Computed values

| Compound | Case | Method | Remark | Ni 2p3/2 CLS relative to the substrate component [eV] |
|---|---|---|---|---|
| bare NiSi(010), in the setting Pnma, whose b is the shortest axis | surface Ni atom (bonded to 4 Si, and to Ti of the adsorbate; 0.1 Å below the adsorbate-free surface's top heavy atom) beside intact adsorbed Ti(OMe)4, coverage 0.89 per nm² | RPBE ΔSCF on r²SCAN+rVV10 geometries | its lab check passed, but had no case like this; the thin slab distorts; the surface is metastable, as it has a lower form; partly dissociated, with a bond stretched by over 18% | -0.25 |